DFT results

ωB97M-V/C-PCM//B3LYP-D4 gives aqueous-phase scission of the germanium–silicon bond in Ge(GeH3)(SiH3)(OH)-SiH3 (a molecular model for SiGe) by the HF2⁻ ion (3 further explicit waters, etchant at 1 mol/L, direct path with no adduct) (remark: this method missed its lab check; rough, as its top isn't a saddle; ωB97M-V's barriers for Ge and SiGe are far above those from measured etch rates) a free energy of activation ΔG_act (25 °C, max. rise from reactants or any prior minimum) of 148.6 kJ mol⁻¹ and a lg(k/s⁻¹) per bond from Eyring theory at 25 °C and c(etchant) = 1 mol/L of -13.2.
PBE0-D3(BJ)/SMD//B3LYP-D4 predicts that the aqueous oxidation of the Si-Si bond of Si(AsH2)(SiH3)(OH)-SiH3 (a cluster model of silicon with arsenic) by H2O2 (3 further explicit waters, etchant at 1 mol/L, multistep oxidation) (remark: this method missed its lab check) has a free energy of activation ΔG_act (25 °C, max. rise from reactants or any prior minimum) of 96.6 kJ mol⁻¹ and a lg(k/s⁻¹) per bond from Eyring theory at 25 °C and c(etchant) = 1 mol/L of -4.1.
LC-ωPBE-D3(BJ)/SMD//B3LYP-D4 gives the wet-etch step in which H2F3⁻(aq) cleaves the Si-Si bond of SiH3-SiH3 (cluster model of Si) (3 further explicit waters, etchant at 1 mol/L, an alternative to the lowest path found, associative path) (remark: this method missed its lab check) a free energy of activation ΔG_act (25 °C, max. rise from reactants or any prior minimum) of 113.9 kJ mol⁻¹.
r2SCAN-D4/SMD//B3LYP-D4 predicts that Ge–O bond cleavage in GeCl2(OH)-OGeH3 (a cluster model of GeO2) by H2O2 in aqueous solution with the reagent's O–O bond left intact (3 further explicit waters, etchant at 1 mol/L, associative path) (remark: this method missed its lab check) has a free energy of activation ΔG_act (25 °C, max. rise from reactants or any prior minimum) of 48.7 kJ mol⁻¹ and a lg(k/s⁻¹) per bond from Eyring theory at 25 °C and c(etchant) = 1 mol/L of 4.3.
ωB97M-V/SMD//B3LYP-D4 predicts that the aqueous cleavage of the Si-O bond of Si(OSiH3)2(OH)-OSiH3 (a cluster model of SiO2) by water (helped by H3PO4) (3 further explicit waters, etchant at 1 mol/L, associative path) (remark: this method missed its lab check) has a free energy of activation ΔG_act (25 °C, max. rise from reactants or any prior minimum) of 71.8 kJ mol⁻¹, a lg(k/s⁻¹) per bond from Eyring theory at 25 °C and c(etchant) = 1 mol/L of 0.2 and a log_10 of the second-order transition-state theory rate constant per bond in M⁻¹ s⁻¹ (25 °C, dilute limit) of 0.2.
r2SCAN-D4/SMD//B3LYP-D4 predicts that the aqueous cleavage of the Si-O bond of Si(NHSiH3)(OSiH3)(OH)-OSiH3 (a cluster model of silicon oxynitride) by HF (3 further explicit waters, etchant at 1 mol/L, associative path) (remark: this method missed its lab check) has a free energy of activation ΔG_act (25 °C, max. rise from reactants or any prior minimum) of 50.3 kJ mol⁻¹ and a lg(k/s⁻¹) per bond from Eyring theory at 25 °C and c(etchant) = 1 mol/L of 4.0.
PBE0-D3(BJ)/SMD//B3LYP-D4 predicts that the aqueous-phase oxidation of Ge(SiH3)(OH)2-SiH3 (a cluster representing SiGe) at the Ge-Si bond by the HO2⁻ ion (6 further explicit waters, etchant at 1 mol/L, multistep oxidation) (remark: this method missed its lab check; ωB97M-V's barriers for Ge and SiGe are far above those from measured etch rates) has a free energy of activation ΔG_act (25 °C, max. rise from reactants or any prior minimum) of 20.9 kJ mol⁻¹ and a lg(k/s⁻¹) per bond from Eyring theory at 25 °C and c(etchant) = 1 mol/L of 9.1.
ωB97M-V/SMD//B3LYP-D4 gives the aqueous cleavage of the Ga-O bond of Ga(OH)2(H2O)-OSi(OH)3 (a cluster model of a silicate of Ga) by HF2⁻ (3 further explicit waters, etchant at 1 mol/L, a path on which the metal first binds the new group) (remark: this method missed its lab check; the metal has fewer neighbors than in many solids, so may react far more easily than its film; the metal may hold too few waters; ωB97M-V's barriers on metals are below measured ones; forms with a further bridge, which can be much lower, were left out) a free energy of activation ΔG_act (25 °C, max. rise from reactants or any prior minimum) of 36.4 kJ mol⁻¹ and a lg(k/s⁻¹) per bond from Eyring theory at 25 °C and c(etchant) = 1 mol/L of 6.4.
LC-ωPBE-D3(BJ)/SMD//B3LYP-D4 predicts that HF-induced splitting of GaCl2(H2O)-SbH2 (GaSb model cluster) at its Ga–Sb bond under aqueous conditions (3 further explicit waters, etchant at 1 mol/L, a path on which the metal first binds the new group) (remark: this method missed its lab check; the metal has fewer neighbors than in many solids, so may react far more easily than its film; the metal may hold too few waters; ωB97M-V's barriers on metals are below measured ones) has a free energy of activation ΔG_act (25 °C, max. rise from reactants or any prior minimum) of 62.8 kJ mol⁻¹ and a lg(k/s⁻¹) per bond from Eyring theory at 25 °C and c(etchant) = 1 mol/L of 1.8.
ωB97M-V/C-PCM//B3LYP-D4 predicts that aqueous-phase scission of the scandium–nitrogen bond in Sc(OH)2(H2O)-NHSc(OH)2(H2O) (a molecular model for ScN) by the HF2⁻ ion (3 further explicit waters, etchant at 1 mol/L, a path on which the metal first binds the new group) (remark: this method missed its lab check; the metal has fewer neighbors than in many solids, so may react far more easily than its film; the metal may hold too few waters; ωB97M-V's barriers on metals are below measured ones; forms with a further bridge, which can be much lower, were left out) has a free energy of activation ΔG_act (25 °C, max. rise from reactants or any prior minimum) of 56.1 kJ mol⁻¹ and a lg(k/s⁻¹) per bond from Eyring theory at 25 °C and c(etchant) = 1 mol/L of 3.0.
PBE0-D3(BJ)/SMD//B3LYP-D4 predicts that the aqueous cleavage of the Ge-Si bond of Ge(SiH3)2(OH)-SiH3 (a cluster model of SiGe) by HF2⁻ (3 further explicit waters, etchant at 1 mol/L, direct path with no adduct) (remark: this method missed its lab check; a structure keeps a stray imaginary mode; ωB97M-V's barriers for Ge and SiGe are far above those from measured etch rates) has a free energy of activation ΔG_act (25 °C, max. rise from reactants or any prior minimum) of 153.1 kJ mol⁻¹ and a lg(k/s⁻¹) per bond from Eyring theory at 25 °C and c(etchant) = 1 mol/L of -14.0.
r2SCAN-D4/SMD//B3LYP-D4 predicts that H2SO4-induced splitting of Ga(OH)2(H2O)-AsH2 (GaAs model cluster) at its Ga–As bond under aqueous conditions (3 further explicit waters, etchant at 1 mol/L, its parts already together, an alternative to the lowest path found, a path on which the metal first binds the new group) (remark: this method missed its lab check; the vibrations don't confirm a saddle; the metal has fewer neighbors than in many solids, so may react far more easily than its film; the metal may hold too few waters; ωB97M-V's barriers on metals are below measured ones) has a free energy of activation ΔG_act (25 °C, max. rise from reactants or any prior minimum) of 63.6 kJ mol⁻¹.